First-principles data

Q: What does r²SCAN+rVV10 give for the (100) surface plane of Al$_2$MgTe$_4$ (I$\bar{4}$, tetragonal)?
A: The γ$_{surf}$ is 0.57 J m⁻².

Task: estimate the r2SCAN meta-GGA result for the (111) surface plane of L12 Rh$_3$Ta (Pm$\bar{3}$m, cubic).
Answer: γ$_{surf}$ 2.61 J m⁻²